DFT results

When Cd2MgO6Zn3 (space group P31m, trigonal) is calculated with HSE06, the mean electron effective mass is 0.25 m_e.

We ran r²SCAN on Cd4Mg2S3Se2Te (space group Cm, monoclinic) and found that its mean electron effective mass is 0.16 m_e.